Computed values

| Compound | Case | Theory | Remark | Activation barrier relative to the adsorbed reactant [eV] |
|---|---|---|---|---|
| reaction Ru(C2H5)Cp(CO)2* → RuCp(CO)2* + C2H5* on Ru(0001) precovered with 10.1 O per nm² | simulation cell of 1.59 nm² in the surface plane | r2SCAN+rVV10//rev-vdW-DF2 | the same calculation in rev-vdW-DF2 missed its lab check on clean surfaces' barriers | 1.06 |